Compound  Symmetry  System  Theory  Remark  E_vac − EF [eV]  experiment
(100)-oriented O4TiW surface  #119  3.9 Å slab  DFT-PBEsol  -  4.07  -
rock-salt InN  Fm-3m  (001) surface, 4.6 Å film  DFT-PBE  -  4.24  -
RuNiGe2  P21  (100) surface, 9.5 Å film  DFT-PBE  -  4.40  -
HfZrSi2  -  (001) film, about 12 Å thick (on the ordered crystal's own axes)  DFT-PBEsol  -  3.25  -
(100)-oriented MnP-type PtSi surface  -  5.6 Å slab  DFT-PBE  -  5.14  PtSi (Pnma): work function = 5.4 eV (300 K)
(0001)-oriented hcp Ag surface  #194  14.5 Å slab  WC  -  4.53  Ag (Fm-3m): work function = 4.52 eV
(110)-oriented CoMnNiPd surface  #25  8.5 Å slab  DFT-PBEsol  -  4.85  -
(110)-oriented CoCuNi surface  #107  7.0 Å slab  DFT-PBE  -  4.50  -
(010)-oriented MnO4Ru surface  #65  9.6 Å slab  DFT-PBE  doubtful  6.04  -
TiNbAlC  P-6m2  (11-20) surface, 4.6 Å film  DFT-PBE  -  3.69  -
Br2Ca2CuO2  -  sulfur replacing bromine in a sheet, 1 of 8 replaced  optB88-vdW  doubtful  5.76  -
(001)-oriented Fe2Ni3 surface  #71  19.0 Å slab  DFT (LDA)  -  4.49  -